Computed values

r2SCAN+U run on Y2CoAlO6 (P21/c) finished: electrons per atom (filled shells, Y 4d) = 1.2, band centre from the valence band top (filled shells, Y 4d) = -3.09 eV, electrons per atom (filled shells, Co 3d) = 7.1, band centre from the valence band top (filled shells, Co 3d) = -2.15 eV, electrons per atom (filled shells, Al 3p) = 0.6, band centre from the valence band top (filled shells, Al 3p) = -4.21 eV
r2SCAN meta-GGA run on Na2RuCl6 (P21/c, no. 14) finished: electrons per atom (filled shells, Ru 4d) = 6.3, band centre from the valence band top (filled shells, Ru 4d) = -3.37 eV, electrons per atom (filled shells, Cl 3p) = 5.4, band centre from the valence band top (filled shells, Cl 3p) = -2.65 eV
r2SCAN meta-GGA run on TlIn2AlF6 (P-1, no. 2) finished: electrons per atom (filled shells, In 5p) = 0.6, band centre from the valence band top (filled shells, In 5p) = -4.17 eV, electrons per atom (filled shells, Al 3p) = 0.5, band centre from the valence band top (filled shells, Al 3p) = -5.83 eV, electrons per atom (filled shells, F 2p) = 5.6, band centre from the valence band top (filled shells, F 2p) = -4.65 eV
r2SCAN meta-GGA run on KEuP4O12 (P21, no. 4) finished: electrons per atom (filled shells, K 3p) = 6.0, band centre from the valence band top (filled shells, K 3p) = -10.76 eV, electrons per atom (filled shells, Eu 5d) = 1.1, band centre from the valence band top (filled shells, Eu 5d) = -3.66 eV, electrons per atom (filled shells, Eu 4f) = 6.1, band centre from the valence band top (filled shells, Eu 4f) = -0.80 eV
r2SCAN meta-GGA run on SrCa2YS4 (P2/m, no. 10) finished: electrons per atom (filled shells, Y 4d) = 2.0, electrons per atom (filled shells, S 3p) = 5.2, band centre from the Fermi level (filled shells, S 3p) = -4.72 eV
r2SCAN meta-GGA run on KRhF6 (R-3, no. 148) finished: electrons per atom (filled shells, K 3p) = 6.0, band centre from the valence band top (filled shells, K 3p) = -10.50 eV, electrons per atom (filled shells, Rh 4d) = 6.3, band centre from the valence band top (filled shells, Rh 4d) = -4.69 eV, electrons per atom (filled shells, F 2p) = 5.5, band centre from the valence band top (filled shells, F 2p) = -3.28 eV
r2SCAN+rVV10 run on RbIn2AcBr6 (R3, no. 146) finished: electrons per atom (filled shells, Ac 5f) = 0.4, band centre from the valence band top (filled shells, Ac 5f) = -2.06 eV, electrons per atom (filled shells, Br 4p) = 5.4, band centre from the valence band top (filled shells, Br 4p) = -2.13 eV
r2SCAN meta-GGA run on Cu3Te2S (Cmcm, no. 63) finished: electrons per atom (filled shells, S 3p) = 5.0, band centre from the Fermi level (filled shells, S 3p) = -4.12 eV
r2SCAN+rVV10 run on CsCd2InBr8 (P-1, no. 2) finished: electrons per atom (filled shells, Cs 5p) = 6.0, band centre from the valence band top (filled shells, Cs 5p) = -6.64 eV, electrons per atom (filled shells, Cd 4d) = 10, band centre from the valence band top (filled shells, Cd 4d) = -7.17 eV, electrons per atom (filled shells, In 5s) = 0.9, band centre from the valence band top (filled shells, In 5s) = -5.75 eV
r2SCAN meta-GGA run on La12Ru3In2 (I4/mmm, no. 139) finished: electrons per atom (filled shells, In 5s) = 1.2, band centre from the Fermi level (filled shells, In 5s) = -5.42 eV, electrons per atom (filled shells, In 5p) = 2.2, band centre from the Fermi level (filled shells, In 5p) = -1.32 eV
r2SCAN+rVV10 run on C30H24Cl6N4O8Zn2 (P-1, no. 2) finished: electrons per atom (filled shells, N 2p) = 3.2, band centre from the valence band top (filled shells, N 2p) = -5.14 eV, electrons per atom (filled shells, H 1s) = 0.7, band centre from the valence band top (filled shells, H 1s) = -6.31 eV, electrons per atom (filled shells, Zn 3d) = 9.9, band centre from the valence band top (filled shells, Zn 3d) = -4.99 eV
r2SCAN meta-GGA run on ZrPdGe (Pnma) finished: electrons per atom (filled shells, Zr 4d) = 3.0, band centre from the Fermi level (filled shells, Zr 4d) = -2.36 eV, electrons per atom (filled shells, Pd 4d) = 9.2, band centre from the Fermi level (filled shells, Pd 4d) = -3.78 eV, electrons per atom (filled shells, Ge 4s) = 1.3, band centre from the Fermi level (filled shells, Ge 4s) = -9.38 eV
r2SCAN meta-GGA run on Sm3InS6 (Pnnm, no. 58) finished: electrons per atom (filled shells, Sm 5d) = 1.8, electrons per atom (filled shells, In 5s) = 0.9, band centre from the valence band top (filled shells, In 5s) = -6.11 eV, electrons per atom (filled shells, In 5p) = 1.5, electrons per atom (filled shells, S 3p) = 4.7, band centre from the valence band top (filled shells, S 3p) = -2.12 eV
r2SCAN meta-GGA run on V12Au3Si (Pmmm, no. 47) finished: electrons per atom (filled shells, V 3d) = 4.0, band centre from the Fermi level (filled shells, V 3d) = -1.55 eV, electrons per atom (filled shells, Au 5d) = 9.4, band centre from the Fermi level (filled shells, Au 5d) = -6.03 eV, electrons per atom (filled shells, Si 3p) = 3.2, band centre from the Fermi level (filled shells, Si 3p) = -3.68 eV
r2SCAN+rVV10 run on Ba6P2NS (P21/c) finished: electrons per atom (filled shells, S 3p) = 5.3, band centre from the Fermi level (filled shells, S 3p) = -3.69 eV
r2SCAN+rVV10 run on KBaHI2 (P4/nmm, no. 129) finished: electrons per atom (filled shells, K 3p) = 6.0, band centre from the valence band top (filled shells, K 3p) = -13.06 eV, electrons per atom (filled shells, Ba 5p) = 6.0, band centre from the valence band top (filled shells, Ba 5p) = -12.04 eV, electrons per atom (filled shells, H 1s) = 1.6, band centre from the valence band top (filled shells, H 1s) = -0.87 eV
r2SCAN+rVV10 run on ordered Cs0.5Rb0.5BBr4 (P-3, no. 147) finished: electrons per atom (filled shells, Cs 5p) = 6.0, band centre from the valence band top (filled shells, Cs 5p) = -6.54 eV, electrons per atom (filled shells, Rb 4p) = 6.0, band centre from the valence band top (filled shells, Rb 4p) = -9.32 eV, electrons per atom (filled shells, B 2p) = 2.2, electrons per atom (filled shells, Br 4p) = 5.3
r2SCAN+rVV10 run on ordered Cs1.5Rb0.5AgP (Pm, no. 6) finished: electrons per atom (filled shells, P 3p) = 4.6, band centre from the valence band top (filled shells, P 3p) = -1.17 eV
r2SCAN meta-GGA run on Ag8Sn3 (C2/m) finished: electrons per atom (filled shells, Ag 4d) = 9.8, band centre from the Fermi level (filled shells, Ag 4d) = -5.13 eV, electrons per atom (filled shells, Sn 5s) = 1.7, band centre from the Fermi level (filled shells, Sn 5s) = -7.40 eV, electrons per atom (filled shells, Sn 5p) = 3.1, band centre from the Fermi level (filled shells, Sn 5p) = -3.39 eV
r2SCAN meta-GGA run on Fr2Pb(NO3)2Cl2 (I41/amd, no. 141) finished: electrons per atom (filled shells, Pb 6s) = 2.0, band centre from the valence band top (filled shells, Pb 6s) = -5.98 eV, electrons per atom (filled shells, Pb 6p) = 0.9, band centre from the valence band top (filled shells, Pb 6p) = -3.16 eV, electrons per atom (filled shells, N 2p) = 1.8, band centre from the valence band top (filled shells, N 2p) = -8.30 eV
r2SCAN meta-GGA run on NiRhPd (I4mm, no. 107) finished: electrons per atom (filled shells, Ni 3d) = 8.7, band centre from the Fermi level (filled shells, Ni 3d) = -2.17 eV, electrons per atom (filled shells, Rh 4d) = 8.2, band centre from the Fermi level (filled shells, Rh 4d) = -2.81 eV, electrons per atom (filled shells, Pd 4d) = 9.3, band centre from the Fermi level (filled shells, Pd 4d) = -3.06 eV
r2SCAN meta-GGA run on Sc2RhPd (Fm-3m, no. 225) finished: electrons per atom (filled shells, Sc 3d) = 1.8, band centre from the Fermi level (filled shells, Sc 3d) = -2.63 eV, electrons per atom (filled shells, Rh 4d) = 8.4, band centre from the Fermi level (filled shells, Rh 4d) = -2.81 eV, electrons per atom (filled shells, Pd 4d) = 9.3, band centre from the Fermi level (filled shells, Pd 4d) = -3.89 eV
r2SCAN+U run on Tl2NpO4 (I4/mmm, no. 139) finished: electrons per atom (filled shells, Np 5f) = 3.6, band centre from the valence band top (filled shells, Np 5f) = -1.80 eV, electrons per atom (filled shells, O 2p) = 4.5, band centre from the valence band top (filled shells, O 2p) = -2.54 eV
r2SCAN meta-GGA run on Ti3P (P42/n, no. 86) finished: electrons per atom (filled shells, Ti 3d) = 3.0, band centre from the Fermi level (filled shells, Ti 3d) = -1.42 eV, electrons per atom (filled shells, P 3p) = 3.9, band centre from the Fermi level (filled shells, P 3p) = -4.39 eV
r2SCAN meta-GGA run on Y10Ge3Sb3 (P-62m, no. 189) finished: electrons per atom (filled shells, Sb 5s) = 1.4, band centre from the Fermi level (filled shells, Sb 5s) = -10.15 eV, electrons per atom (filled shells, Sb 5p) = 3.7, band centre from the Fermi level (filled shells, Sb 5p) = -3.36 eV
r2SCAN meta-GGA run on ScCuSn (P63mc, no. 186) finished: electrons per atom (filled shells, Sc 3d) = 1.9, band centre from the Fermi level (filled shells, Sc 3d) = -2.21 eV, electrons per atom (filled shells, Cu 3d) = 9.7, band centre from the Fermi level (filled shells, Cu 3d) = -3.66 eV, electrons per atom (filled shells, Sn 5s) = 1.4, band centre from the Fermi level (filled shells, Sn 5s) = -8.18 eV
r2SCAN meta-GGA run on Fe4Rh5In (P4/mmm, no. 123) finished: electrons per atom (filled shells, In 5p) = 2.2, band centre from the Fermi level (filled shells, In 5p) = -4.07 eV
r2SCAN meta-GGA run on Pb4Y3BiO14 (R-3m, no. 166) finished: electrons per atom (filled shells, Bi 6s) = 1.9, band centre from the valence band top (filled shells, Bi 6s) = -8.02 eV, electrons per atom (filled shells, Bi 6p) = 1.2, band centre from the valence band top (filled shells, Bi 6p) = -3.40 eV, electrons per atom (filled shells, O 2p) = 4.9, band centre from the valence band top (filled shells, O 2p) = -2.15 eV
r2SCAN meta-GGA run on Na2Lu3(TeO3)4I3 (P2/c, no. 13) finished: electrons per atom (filled shells, Lu 5d) = 1.1, band centre from the valence band top (filled shells, Lu 5d) = -4.29 eV, electrons per atom (filled shells, Lu 4f) = 14, band centre from the valence band top (filled shells, Lu 4f) = -3.45 eV, electrons per atom (filled shells, Te 5s) = 1.4, band centre from the valence band top (filled shells, Te 5s) = -9.29 eV
r2SCAN+U run on Sc6PuO12 (R-3, no. 148) finished: electrons per atom (filled shells, Sc 3d) = 1.2, band centre from the valence band top (filled shells, Sc 3d) = -2.89 eV, electrons per atom (filled shells, Pu 6d) = 1.6, band centre from the valence band top (filled shells, Pu 6d) = -3.99 eV, electrons per atom (filled shells, Pu 5f) = 4.7, band centre from the valence band top (filled shells, Pu 5f) = -2.01 eV
r2SCAN+rVV10 run on RbLiSb2Cl8 (P-1) finished: electrons per atom (filled shells, Rb 4p) = 6.0, band centre from the valence band top (filled shells, Rb 4p) = -9.01 eV, electrons per atom (filled shells, Sb 5s) = 1.9, band centre from the valence band top (filled shells, Sb 5s) = -7.13 eV, electrons per atom (filled shells, Sb 5p) = 2.0, electrons per atom (filled shells, Cl 3p) = 5.5
r2SCAN meta-GGA run on CaLaPt2Ga2 (P-3m1, no. 164) finished: electrons per atom (filled shells, La 5d) = 2.0, band centre from the Fermi level (filled shells, La 5d) = -2.80 eV, electrons per atom (filled shells, La 4f) = 0.2, band centre from the Fermi level (filled shells, La 4f) = -2.08 eV, electrons per atom (filled shells, Pt 5d) = 9.0, band centre from the Fermi level (filled shells, Pt 5d) = -3.39 eV